First-principles data

formula  symmetry  system  functional  result
Cd2Mg2TeSe3  C2  300 K  r²SCAN+rVV10  κL along a in a single 100 nm grain 2.1 W m⁻¹ K⁻¹; b-axis κph within one 100 nm crystallite 2.2 W m⁻¹ K⁻¹; lattice thermal conductivity along the c axis within a single 100 nm grain 2.2 W m⁻¹ K⁻¹
Li3AlMo2O6(AsO4)2  P-1  -  r2SCAN meta-GGA  root-mean-square displacement of lithium atoms along a at 298 K 0.135 Å; rms displacement of Li along the b axis at 298 K 0.136 Å; r.m.s. amplitude of thermal vibration of Li along the c-axis at T = 298 K 0.210 Å; root-mean-square displacement of aluminum atoms along a at 298 K 0.067 Å; rms displacement of Al along the b axis at 298 K 0.074 Å; r.m.s. amplitude of thermal vibration of Al along the c-axis at T = 298 K 0.070 Å